Calculated properties

Task: estimate the LDA (VWN) result for rhombohedral Sc₂Se₂Te in R3̄m.
Answer: CBM effective mass 0.71 m₀

Task: estimate the hybrid DFT (HSE06) result for triclinic MnS₂Sc₂Se₂ in P1.
Answer: volume 28 Å^3/atom